Formula & Symmetry & System & Functional & Remark & Result \\
\hline
RuPdAs & F-43m & (110) surface, 12.1 Å film & GAM & - & work function 4.50 eV \\
Cu$_2$Ga$_2$Te$_3$S & C2, monoclinic & - & HSE06 & doubtful: it includes the strain energy of another functional's geometry & energy of mixing from CuGaTe2 and CuGaS2 in the I-42d structure 29.27 meV/atom \\
V$_2$O$_3$F$_3$ & P1, triclinic & vanadium-site tungsten (site 1 of 4), 1 in 12 & SOGGA & doubtful: it includes the strain energy of another functional's geometry & substitution energy 1.17 eV \\
cesium gold manganese bromide (Cs$_2$AuMnBr$_6$) & I4/mmm, tetragonal & - & HISS & - & magnetic moment 0.40 μB/atom \\
Ag$_2$SnSiTe$_4$ & Fmm2, orthorhombic & tin-site aluminum, 1 in 4 & PBEsol & - & substitution energy 0.08 eV \\
RuCuZn$_2$ intermetallic & C2/m, monoclinic & neutral oxygen interstitial defect, 36-atom cell, from the pure elements & AM05 & doubtful: it includes the strain energy of another functional's geometry & formation energy -0.41 eV \\
Ge & P42/mnm & neutral Ge vacancy (site 2 of 2), 48-atom cell & r2SCAN & - & mean outward shift of the defect site's first shell of neighbours -0.116 Å; largest shift of a host atom 0.395 Å \\
Mg2YAu & F-43m & neutral Y-on-Mg antisite (next to 4 Mg and 4 Y), 32-atom cell, from the pure elements & r2SCAN & - & formation energy 0.87 eV \\
vanadium sulfide (V$_2$S$_3$) & R-3c, rhombohedral & - & TM & - & computed band gap 0.00 eV \\
RhCu$_8$ intermetallic & I4/mmm, tetragonal & (110) face, 10.7 Å film & r2SCAN & - & surface energy 1.77 J/m2 \\
WMo$_2$Cr intermetallic & P4/mmm, tetragonal & - & PBEsol & - & lowest optical phonon at the zone centre (negative if imaginary) 146.2 cm⁻¹ \\
Ge$_8$S$_3$Se$_3$Te$_2$ & Cm, monoclinic & - & HSE06 & - & computed smallest direct gap 1.493 eV \\
titanium tungsten nitride (TiWN) & I4$_1$md, tetragonal & - & r2SCAN & - & lattice constant a 4.240 Å; lattice constant c 7.936 Å; density 11.44 g/cm³; mean distance to the nearest neighbour 2.091 Å; shortest distance between two atoms 2.089 Å \\
barium strontium lanthanum oxide (BaSr$_2$La$_4$O$_9$) & R3, rhombohedral & - & r2SCAN & - & formation energy -3.37 eV/atom \\
Mo$_2$V$_2$S$_5$Se$_3$ & P1, triclinic & molybdenum-site indium (next to 3 S and 3 Se), 1 in 4 & HSE06+D3(BJ) & - & spin polarisation near the Fermi level -33.12 %; largest spin moment on one atom 1.262 μB \\
Ti$_3$MoIr intermetallic & Cmcm, orthorhombic & (001) face, 8.8 Å film & HSE06 & - & work function 4.57 eV \\
iron tin germanide (Fe$_3$SnGe) & R-3m, rhombohedral & - & PET-OMat-S (machine-learned potential) & - & volume 15.1 Å³/atom \\
scandium telluride (ScTe$_4$) & P4/mcc, tetragonal & (101) face, 9.7 Å film & r2SCAN & - & electron affinity 4.83 eV \\
alpha-PbO2-type GeO2 & Pbcn & Li substituting for Ge, 1 in 8 & LDA+U & - & net spin moment of the cell 3 μB; largest spin moment on one atom 0.298 μB \\
scandium nickel gallium germanide (Sc$_3$NiGa$_3$Ge$_2$) & P-62m, hexagonal & (10-10) face, 11.4 Å film & PBEsol & - & density of states within about 0.2 eV of the Fermi level 0.336 states/eV per atom \\
Mg$_6$Ag$_2$Ga intermetallic & P-3m1, trigonal & neutral silver vacancy, 36-atom cell, from the pure elements & rVV10 & doubtful: it includes the strain energy of another functional's geometry & formation energy 0.94 eV \\
IrCo$_2$Cu$_2$Al$_5$ intermetallic & C2/m, monoclinic & (010) face, 6.0 Å film & SevenNet-0 (machine-learned potential) & - & surface energy 1.49 J/m2 \\
lithium aluminum gallium oxide (Li$_3$AlGa$_2$O$_6$) & Cm, monoclinic & - & v2-sregTM & - & computed smallest direct gap 1.399 eV \\
rhodplumsite (Rh$_3$Pb$_2$S$_2$) & - & - & LDA & - & density of states within about 0.4 eV of the Fermi level 0.505 states/eV per atom \\
SrAuBi intermetallic & F-43m, cubic & - & BEEF-vdW & doubtful: it includes the strain energy of another functional's geometry & formation energy -0.67 eV/atom \\
cadmium bromide (CdBr$_2$) & - & cadmium-site thallium in a sheet, 1 in 12 & r2SCAN+rVV10 & - & ionization potential 6.30 eV \\
strontium lead zirconium oxide (SrPbZr$_3$O$_8$) & Cm, monoclinic & - & vdW-DF3-opt1 & - & computed band gap 3.36 eV \\
rhombohedral BiFeO3 & R3c & Zn substituting for Bi, 1 in 6 & PBEsol & doubtful: the cell isn't fully relaxed & net spin moment of the cell 1 μB; largest spin moment on one atom 3.551 μB \\
CaMgYZn intermetallic & P4mm, tetragonal & (110) face, 10.1 Å film & HSE12s & - & work function 3.17 eV \\
barium silver nitride (Ba$_4$Ag$_2$N) & - & slab model of the (010) surface, about 12 Å thick (on the ordered crystal's own axes), with Ca for the outermost Ba & HSE06 & - & computed band gap 0.00 eV \\
Zr$_3$PtPd$_2$Al$_3$ intermetallic & P-62m, hexagonal & (10-10) face, 17.9 Å film & HISS & - & work function 3.58 eV \\
PtAgCuAl$_9$ intermetallic & P4mm, tetragonal & aluminum-site gallium (site 9 of 9), 1 in 36 & PBEsol & - & density of states within about 0.4 eV of the Fermi level 0.303 states/eV per atom \\